Formula & Space group & System & Functional & Electron band mass [m0] \\
\hline
half-Heusler LiMgSb & #216 & - & HSE06 with spin-orbit coupling where it matters & 0.30 \\
ScIn5S9 & #185 & carriers: electrons & HSE06 with spin-orbit coupling where it matters, over all directions & 0.52 \\